* stannite Cu2ZnGeSe4 (space group I-42m), +2% biaxial strain in the (100) plane: OFR2 E_strained − E_unstrained 3.432 meV/atom, mean in-plane stress (negative in compression) 1.502 GPa
* L10 FeNi (space group P4/mmm, tetragonal), uniaxial strain ∥ [110]: +0.75%: MEAM (force field) (remark: without LO-TO splitting) highest Γ-point phonon frequency 263 1/cm
* In4Ni2Pt (space group R-3m, rhombohedral): SevenNet-l3i5 (machine-learned potential) average volume per atom 19.6 Å³/atom
* Rb2MnFeC6N6 (space group Fm-3m): DFT (r2SCAN) density of states within about 0.4 eV of the Fermi energy 0.258 states/eV per atom, spin polarization P close to the Fermi level -99.98 %, highest spin magnetic moment among all atomic sites 1.006 μ_B
* L12 Fe3Ga (space group Pm-3m), -2.25% uniaxial strain along [111]: PBEsol+DMFT highest long-lived on-site d-electron moment in the paramagnetic (PM) phase 1.611 μ_B, instantaneous d-shell moment (maximum over sites) 2.234 μ_B
* NaSr2O2I (space group R-3m, rhombohedral): DFT (PBEsol) (remark: without LO-TO splitting) highest Γ-point phonon frequency 444 1/cm
* Ti3Pt2NiGe3 (space group P3m1): PET-OMat-S+D3(BJ) (machine-learned potential) GH 66.48 GPa, Hill Young's modulus EH 174.9 GPa, elastic stiffness coefficient c11 251.9 GPa, elastic stiffness coefficient c12 115.2 GPa, elastic stiffness coefficient c13 104.3 GPa, elastic stiffness coefficient c33 272.1 GPa
* Cu4AlGa3O8 (space group P1): DFT (r2SCAN) (remark: doubtful) hole effective mass (harmonic mean over directions) 5.115 mₑ
* CuSrO2 (space group Cmmm, orthorhombic): DFT (r2SCAN) bulk modulus B 115 GPa
* SnPb3Se3Te (space group Amm2, orthorhombic): CAM-B3LYP (remark: doubtful: the step to a band edge, which was taken from another method's bands, may not hold here) median ħω of optical transitions 4.981 eV
* MnLaO3 (space group Imma, orthorhombic): DFT (r2SCAN) density of states within about 0.2 eV of the Fermi energy 0.105 states/eV per atom, spin polarization P close to the Fermi level 100 %, highest spin magnetic moment among all atomic sites 3.760 μ_B [experimental value: MnLaO3 (orthorhombic, Pnma): ordered moment 3.7 μB (for Mn, 4.2 K)]
* Ag4Au (space group I4/m, tetragonal): BEEF-vdW ΔHf -0.04 eV per atom
* Y3SiN (space group Cmcm): TM density of states within about 0.2 eV of the Fermi energy 0.892 states/eV per atom
* Cu4Ge (space group P4/nbm): DFT (PBEsol) ΔHf 0.14 eV per atom
* MoZnPb2O6 (space group I4/m, tetragonal): MACE-MPA-0 (machine-learned potential) softest optical mode frequency at q = 0 (negative if unstable) -71.98 1/cm
* VMoCr2N4 (space group P-6m2, hexagonal), under biaxial strain of -2.25% in the (0001) plane, other dimensions fixed: DFT (r2SCAN) average nearest-neighbor distance 2.027 Å, shortest bond length from Mo to its first coordination sphere 2.102 Å, first-shell Mo bond distance (max.) 2.102 Å
* TlBa2SbO6 (space group P4/mmm, tetragonal), ordered P4/mmm structure with 33% unlike-atom pairs: PBE0 (remark: doubtful: it includes the strain energy of another functional's geometry) total-energy difference E − E(ordered Fm-3m) 71.55 meV/atom
* NiCaSi3 (space group Cmmm, orthorhombic): DFT (PBEsol) ΔHf -0.55 eV per atom
* TaMnPd6 (space group P4/mmm), at 10 GPa: DFT (r2SCAN) theoretical energy band gap 0.00 eV
* ZnPtHfMg (space group P42/mmc, tetragonal): TM density of states within about 0.4 eV of the Fermi energy 0.430 states/eV per atom
* ordered Sn0.5Si0.5N (space group P-6m2, hexagonal): PET-MAD-S 1.6 (machine-learned potential) (remark: doubtful: it includes the strain energy of another functional's geometry) ΔHf 0.53 eV per atom
* V2OF5 (space group C2), -1.2% biaxial strain in the (001) plane: DFT (r2SCAN) lattice parameter a 8.605 Å, b-axis length 5.089 Å, c-axis lattice parameter 5.320 Å, theoretical density 3.630 g/cc, average nearest-neighbor distance 1.866 Å
* MgRb2IBr3 (space group Immm, orthorhombic): optB86b-vdW hole effective mass (harmonic mean over directions) 1.083 mₑ
* BaScB2O6 (space group R-3), -1% uniaxial strain along [1-100]: r2SCAN-L density of states within about 0.2 eV of the Fermi energy 0.517 states/eV per atom
* GaPt6Cr (space group P4/mmm, tetragonal): DFT (r2SCAN) net magnetization 0.37 μB per atom
* Pt3O8 (space group R-3, rhombohedral): MACE-MPA-0 (machine-learned potential) (remark: without LO-TO splitting) highest Γ-point phonon frequency 598 1/cm
* PSF3 (space group Pmn21): rev-vdW-DF2 average volume per atom 19.1 Å³/atom
* Mo2ZrSiC4 (space group P3m1, trigonal): r2SCAN+SOC density of states within about 0.2 eV of the Fermi energy 0.324 states/eV per atom
* AlNaTe2 (space group I-42d, tetragonal): DFT (r2SCAN) Debye temperature (elastic) 150.4 K
* Pt3RhCa2 (space group R-3m, rhombohedral): hybrid DFT (HSE06) ΔHf -0.91 eV per atom
* Li7Mn5O12 (space group P2/m), -2% biaxial strain in the (100) plane: MACE-MPA-0 (machine-learned potential) E_strained − E_unstrained 7.377 meV/atom, mean in-plane stress (negative in compression) -6.481 GPa
* ZnSnSSe (space group P3m1, trigonal), under biaxial strain of +3% in the (0001) plane, other dimensions fixed: hybrid DFT (HSE06) theoretical energy band gap 1.35 eV